Ta6InSn intermetallic (Pm-3) by HSE (remark: doubtful: it includes the strain energy of another functional's geometry) -> Ta3Sn–Ta3In mixing energy (Pm-3n endmembers as reference) 2.032 meV atom⁻¹